DFT results

[DFT-LDA] Pd2CuAl (No. 139), Fe substitutional on Pd, doped with 25% iron: density of states within about 0.4 eV of the Fermi level = 0.582 states/eV per atom, spin polarisation near the Fermi level = -53.59 %, net spin moment of the cell = 1.957 μB, largest spin moment on one atom = 2.000 μB
[r²SCAN+rVV10] Ti3NbCo8 (No. 8): density of states within about 0.4 eV of the Fermi level = 1.321 states/eV per atom
[vdW-DF2] Ba4Mg2RhCu (No. 187), neutral Cu-site vacancy, calculated in a cell of 32 atoms: density of states within about 0.4 eV of the Fermi level = 0.917 states/eV per atom
[r2SCAN meta-GGA] YZr3C2S2 (No. 156), N substitutional on C (next to 6 Zr), 1 of 8 replaced: density of states within about 0.4 eV of the Fermi level = 0.288 states/eV per atom
[revTPSS] FeAl5 (No. 11): density of states within about 0.4 eV of the Fermi level = 0.365 states/eV per atom
[DFT (PBEsol)] Ba3MgZn5Sb6 (No. 157): density of states within about 0.4 eV of the Fermi level = 0.070 states/eV per atom, energy of mixing from BaZn2Sb2 and BaMg2Sb2 in the P-3m1 structure = 6.053 meV/atom
[rMS-RPBEl] Mg6LaCu2 (No. 123) (remark: doubtful: the k-mesh, or the interpolation on it, may be too coarse): density of states within about 0.4 eV of the Fermi level = 0.556 states/eV per atom
[r2SCAN meta-GGA] Mn2Ni12AlCd (No. 139): density of states within about 0.4 eV of the Fermi level = 0.699 states/eV per atom, spin polarisation near the Fermi level = -40.93 %, largest spin moment on one atom = 3.591 μB, energy of mixing from MnNi6Cd and MnNi6Al in the P4/mmm structure = 4.273 meV/atom
[BEEF-vdW] Sr2Ir4InGe3 (P-4m2), neutral Ir vacancy (site 2 of 3), 30-atom cell: density of states within about 0.4 eV of the Fermi level = 0.472 states/eV per atom
[r2SCAN meta-GGA] HfZn3Ga3 (No. 166), Cd substitutional on Ga, 1 of 12 replaced: density of states within about 0.4 eV of the Fermi level = 0.307 states/eV per atom
[LAK] ScPd5Sb (No. 123), neutral Sc antisite on the Pd site (10-fold site), calculated in a cell of 28 atoms: density of states within about 0.4 eV of the Fermi level = 0.278 states/eV per atom
[r2SCAN meta-GGA] Ti4C2AsP (P-6m2): density of states within about 0.4 eV of the Fermi level = 0.516 states/eV per atom
[HSE06 hybrid DFT] Cu3AsSe4 (No. 121), Li substitutional on Cu (site 2 of 2), 1 of 12 replaced: density of states within about 0.4 eV of the Fermi level = 0.038 states/eV per atom
[HSE06 hybrid DFT] ordered Zr0.25Ti0.75Ge0.75Si1.25 (No. 3), As substitutional on Ge (next to 2 Ge, 3 Si, 3 Ti and 2 Zr), 1 of 9 replaced: density of states within about 0.4 eV of the Fermi level = 0.267 states/eV per atom
[r2SCAN meta-GGA] Co3PdNi4 (No. 25), Mn substitutional on Co (next to 6 Co, 2 Ni and 4 Pd), 1 of 12 replaced: density of states within about 0.4 eV of the Fermi level = 0.942 states/eV per atom, spin polarisation near the Fermi level = -70.65 %, net spin moment of the cell = 37.65 μB, largest spin moment on one atom = 3.742 μB
[HSE06 hybrid DFT] La2Pt4AlGe3 (No. 115), neutral Pt-site vacancy (site 3 of 3), calculated in a cell of 30 atoms: density of states within about 0.4 eV of the Fermi level = 0.446 states/eV per atom